First-principles data

SiCl3N(CH3)2* → SiCl2N(CH3)2* + Cl* on the Si-terminated Mo5Si3(110) surface was studied in harmonic transition-state theory on r2SCAN+rVV10//rev-vdW-DF2 (remark: the same calculation in rev-vdW-DF2 missed its lab check on barriers; the saddle is mainly another motion than the bond's breaking), where its log10 k_fwd (s⁻¹) at 200 °C equals 6.3, its log10 k_fwd (s⁻¹) at 300 °C equals 7.2, its log10 k_fwd (s⁻¹) at 400 °C equals 7.9, its log10 of the reverse rate coefficient in s⁻¹ per surface site at 300 °C, for unit coverages of the reacting species equals -5.0 and its log₁₀ of the surface reaction probability per collision from the gas phase at 300 °C equals -5.3.
Within harmonic transition-state theory on rev-vdW-DF2, *RuCl4 + *AlH2 → *AlH2Cl + *RuCl3 on the mixed Al/Ru-terminated RuAl(110) surface (remark: this method missed its lab check on barriers; further bonds break past the saddle) is found to have a lg(k_f/s⁻¹) at 200 °C, site-normalised, unit coverages of 4.4, a lg(k_f/s⁻¹) at 300 °C, site-normalised, unit coverages of 5.9, a lg(k_f/s⁻¹) at 400 °C, site-normalised, unit coverages of 6.9 and a log10 of the reverse rate coefficient in s⁻¹ per surface site at 300 °C, for unit coverages of the reacting species of 0.4.
the splitting of surface-bound Si2H6 into adsorbed SiH3SiH2 and one hydrogen adatom on the silicon-terminated (111) face of CoSi2 precovered with 9.9 chlorine atoms per square nanometer (1.12 nm² cell) was studied in harmonic transition-state theory on rev-vdW-DF2 (remark: this method missed its lab check on clean surfaces' barriers; the surface itself rearranges; the layer has a lower arrangement that the search missed; the layer rearranges into a higher form than its reference, and a lower one may exist; may include a further rebuilding of the surface; a lower path may have been missed), where its log10 k_fwd (s⁻¹) at 200 °C equals -7.9, its log10 k_fwd (s⁻¹) at 300 °C equals -4.6 and its log10 k_fwd (s⁻¹) at 400 °C equals -2.3.
the surface reaction Al(CH2CHCH2)(C2H5)_ads → Al(C2H5)_ads + CH2CHCH2_ads on Ni2Al3(10-11), Al termination was studied in harmonic transition-state theory on rev-vdW-DF2 (remark: this method missed its lab check on barriers; the saddle has no imaginary mode on a rigid slab), where its log10 k_fwd (s⁻¹) at 200 °C equals 12.1, its log10 k_fwd (s⁻¹) at 300 °C equals 12.2, its log10 k_fwd (s⁻¹) at 400 °C equals 12.3 and its log10 of the reverse rate coefficient in s⁻¹ per surface site at 300 °C, for unit coverages of the reacting species equals 7.4.
Within harmonic transition-state theory on optB88-vdW//rev-vdW-DF2, the reaction HCOOH* → HCOO* + H* on Ru(0001) precovered with 2.0 CH2CHCHCH2 per nm² (1.02 nm² cell) (remark: the same calculation in rev-vdW-DF2 missed its lab check on clean surfaces' barriers) is found to have a log10 k_fwd (s⁻¹) at 200 °C of 13.0, a log10 k_fwd (s⁻¹) at 300 °C of 13.1, a log10 k_fwd (s⁻¹) at 400 °C of 13.1 and a log10 of the reverse rate coefficient in s⁻¹ per surface site at 300 °C, for unit coverages of the reacting species of 4.3.
Within harmonic transition-state theory on RPBE//rev-vdW-DF2, the reaction SiCH3* → CH3* + Si* on Co/Si-terminated CoSi(100) precovered with 6.8 N per nm² (1.17 nm² cell) (remark: the surface itself rearranges; the layer rearranges into a lower form than its reference; the layer has a lower arrangement that the search missed; counts from the reactant's rearranged layer; may include a further rebuilding of the surface) is found to have a log10 k_fwd (s⁻¹) at 200 °C of 0.8, a log10 k_fwd (s⁻¹) at 300 °C of 2.8 and a log10 k_fwd (s⁻¹) at 400 °C of 4.3.
the reaction AlH3(N(CH3)3)* → AlH2(N(CH3)3)* + H* on Al/Cu-terminated θ-CuAl2(101) was studied in harmonic transition-state theory on RPBE//rev-vdW-DF2 (remark: a bond is so stretched that an adsorbate may be little more than its pieces; the path may not begin at the reactant's pose; it probably has a faster way to split), where its log10 k_fwd (s⁻¹) at 200 °C equals 11.1, its log10 k_fwd (s⁻¹) at 300 °C equals 11.4 and its log10 k_fwd (s⁻¹) at 400 °C equals 11.7.
Within harmonic transition-state theory on RPBE//rev-vdW-DF2, the reaction HCOOH* → COOH* + H* on Rh(111) precovered with 1.9 acac per nm² (1.57 nm² cell, acac: acetylacetonate) is found to have a log10 k_fwd (s⁻¹) at 200 °C of 6.2, a log10 k_fwd (s⁻¹) at 300 °C of 7.3, a log10 k_fwd (s⁻¹) at 400 °C of 8.1 and a log10 of the reverse rate coefficient in s⁻¹ per surface site at 300 °C, for unit coverages of the reacting species of 1.7.
CC(O)CO* → CCO* + CO* on Ir(100) was studied in harmonic transition-state theory on RPBE//rev-vdW-DF2, where its log10 k_fwd (s⁻¹) at 200 °C equals 12.0, its log10 k_fwd (s⁻¹) at 300 °C equals 12.3, its log10 k_fwd (s⁻¹) at 400 °C equals 12.4 and its log10 of the reverse rate coefficient in s⁻¹ per surface site at 300 °C, for unit coverages of the reacting species equals -3.2.
the reaction SiH2CH3* → SiHCH3* + H* on Pt(111) was studied in harmonic transition-state theory on r2SCAN+rVV10//rev-vdW-DF2 (remark: the same calculation in rev-vdW-DF2 missed its lab check on barriers; no saddle was found on the path; a reactant or product has no intact minimum; further bonds break past the saddle), where its log10 k_fwd (s⁻¹) at 200 °C equals 12.8, its log10 k_fwd (s⁻¹) at 300 °C equals 13.0 and its log10 k_fwd (s⁻¹) at 400 °C equals 13.0.
the reaction CH3CH2OH* → CH2CH2OH* + H* on Mo(110) precovered with 2.9 (CH3)3CN per nm² (1.75 nm² cell) was studied in harmonic transition-state theory on rev-vdW-DF2 (remark: this method missed its lab check on clean surfaces' barriers), where its log10 k_fwd (s⁻¹) at 200 °C equals 2.5, its log10 k_fwd (s⁻¹) at 300 °C equals 4.2, its log10 k_fwd (s⁻¹) at 400 °C equals 5.3, its log10 of the reverse rate coefficient in s⁻¹ per surface site at 300 °C, for unit coverages of the reacting species equals 1.9 and its base-10 logarithm of the reaction probability per incident gas molecule at 300 °C, if not blocked by the layer equals -7.5.
Within harmonic transition-state theory on r2SCAN+rVV10//rev-vdW-DF2, H* + Ni(CH3)Cl* → CH4* + NiCl* on Al-terminated NiAl(100) (remark: the same calculation in rev-vdW-DF2 missed its lab check on barriers) is found to have a lg(k_f/s⁻¹) at 200 °C, site-normalised, unit coverages of 1.0, a lg(k_f/s⁻¹) at 300 °C, site-normalised, unit coverages of 3.2, a lg(k_f/s⁻¹) at 400 °C, site-normalised, unit coverages of 4.8 and a log10 of the reverse rate coefficient in s⁻¹ per surface site at 300 °C, for unit coverages of the reacting species of 7.3.
Within harmonic transition-state theory on optB88-vdW//rev-vdW-DF2, fluorine loss from adsorbed TiF4 (TiF4* → TiF3* + F*) on the Si-terminated C54-TiSi2(111) slab carrying 3.7 preadsorbed N(CH3)2/nm² (1.36 nm² cell) (remark: the same calculation in rev-vdW-DF2 missed its lab check on clean surfaces' barriers; the saddle has no imaginary mode on a rigid slab; the surface itself rearranges; the layer rearranges into a higher form than its reference, and a lower one may exist; may be too fast, as any rise to the separated fragments isn't counted) is found to have a log10 k_fwd (s⁻¹) at 200 °C of 6.8, a log10 k_fwd (s⁻¹) at 300 °C of 7.3, a log10 k_fwd (s⁻¹) at 400 °C of 7.7 and a base-10 logarithm of the reaction probability per incident gas molecule at 300 °C, if not blocked by the layer of -3.0.
Within harmonic transition-state theory on RPBE//rev-vdW-DF2, the reaction MoCl4* + SiCl3* → MoCl3* + SiCl4* on Mo/Si-terminated tetragonal MoSi2(110) is found to have a lg(k_f/s⁻¹) at 200 °C, site-normalised, unit coverages of 2.3, a lg(k_f/s⁻¹) at 300 °C, site-normalised, unit coverages of 4.2, a lg(k_f/s⁻¹) at 400 °C, site-normalised, unit coverages of 5.6 and a log10 of the reverse rate coefficient in s⁻¹ per surface site at 300 °C, for unit coverages of the reacting species of 9.5.
the surface reaction Hf(NH)Br_ads → HfBr_ads + NH_ads at the Hf/N-terminated (100) surface of HfN was studied in harmonic transition-state theory on rev-vdW-DF2 (remark: this method missed its lab check on barriers), where its log10 k_fwd (s⁻¹) at 200 °C equals -15.8, its log10 k_fwd (s⁻¹) at 300 °C equals -10.7, its log10 k_fwd (s⁻¹) at 400 °C equals -7.1 and its log10 of the reverse rate coefficient in s⁻¹ per surface site at 300 °C, for unit coverages of the reacting species equals 10.1.